Q: What does DFT-HSE06 give for BeZnGe2Sb3P (space group P1) (on the lattice of BeZnSi2Sb3P)?
A: The calculated band gap is 0.66 eV.